At the r²SCAN level, Ti₃As₄ (space group #62) shows a volumetric mass density of 5.704 g/cm³, a mean nearest-neighbour distance of 2.541 Å, a unit-cell parameter a of 11.71 Å, a b lattice parameter of 3.654 Å, a lattice constant c of 12.06 Å and a mean first-shell distance at the As site of 2.580 Å. According to r²SCAN, RbMoSO₆ (space group #149) has a volumetric mass density of 3.892 g/cm³, a mean nearest-neighbour distance of 1.845 Å, a unit-cell parameter a of 4.945 Å, a lattice constant c of 6.234 Å and an average distance from the S site to its 6 nearest neighbors of 1.681 Å. According to r²SCAN, Ga₂AlSbTe₃ (space group #8) has a volumetric mass density of 5.065 g/cm³, a mean nearest-neighbour distance of 2.608 Å, a unit-cell parameter a of 14.18 Å, a b lattice parameter of 4.242 Å, a lattice constant c of 7.405 Å and a conventional unit-cell parameter β of 98.97 deg. According to r²SCAN, TaHfCN (space group R3m) has a volumetric mass density of 14.00 g/cm³, a mean nearest-neighbour distance of 2.228 Å, a unit-cell parameter a of 3.179 Å, a lattice constant c of 15.68 Å and an average distance from the Hf site to its 6 nearest neighbors of 2.273 Å. At the HSE06 level, ZrSi3C4 (space group P-4m2) shows a volumetric mass density of 3.977 g/cm³, a mean nearest-neighbour distance of 1.935 Å, a unit-cell parameter a of 3.185 Å, a lattice constant c of 9.198 Å and an average distance from the Zr site to its 4 nearest neighbors of 2.139 Å. According to r²SCAN, Mg₂PtAuSb₂ (space group #115) has a volumetric mass density of 8.773 g/cm³, a mean nearest-neighbour distance of 2.738 Å, a mean Pt–neighbor distance (8 nearest neighbors) of 2.730 Å and a mean Au–neighbor distance (8 nearest neighbors) of 2.791 Å. According to r²SCAN, HgZn₃S₄ (space group #38) has a volumetric mass density of 5.174 g/cm³, a mean nearest-neighbour distance of 2.360 Å, a unit-cell parameter a of 3.887 Å, a b lattice parameter of 7.819 Å, a lattice constant c of 11.09 Å and an average distance from the S site to its 4 nearest neighbors of 2.395 Å. At the r²SCAN level, SrCaLi (space group #129) shows a volumetric mass density of 1.794 g/cm³, a mean nearest-neighbour distance of 3.559 Å, a unit-cell parameter a of 5.153 Å, a lattice constant c of 9.386 Å and an average distance from the Li site to its 9 nearest neighbors of 3.638 Å. According to r²SCAN, La2Lu4CuAg (space group I4mm) has a volumetric mass density of 8.649 g/cm³, a mean nearest-neighbour distance of 3.144 Å, a unit-cell parameter a of 5.001 Å, a lattice constant c of 17.64 Å, a mean Cu–neighbor distance (4 nearest neighbors) of 2.885 Å and a mean Ag–neighbor distance (4 nearest neighbors) of 2.943 Å. At the r²SCAN level, CaNiCuSi (space group P-6m2) shows a volumetric mass density of 4.589 g/cm³, a mean nearest-neighbour distance of 2.472 Å, a unit-cell parameter a of 4.019 Å, a lattice constant c of 9.852 Å and an average distance from the Ca site to its 14 nearest neighbors of 3.193 Å. At the r²SCAN level, Sc2CuGa (space group P4/mmm) shows a volumetric mass density of 5.174 g/cm³, a mean nearest-neighbour distance of 2.855 Å, a unit-cell parameter a of 4.651 Å, a lattice constant c of 3.312 Å and an average distance from the Cu site to its 8 nearest neighbors of 2.855 Å. At the HSE06+D3 level, ZrW₂O₈ (space group #164) shows a volumetric mass density of 5.261 g/cm³, a mean nearest-neighbour distance of 1.792 Å, a unit-cell parameter a of 5.882 Å, a lattice constant c of 6.184 Å and an average distance from the Zr site to its 6 nearest neighbors of 2.073 Å. Measurements on ZrW2O8 (cubic, P213) find a density of 5210 kg/m³.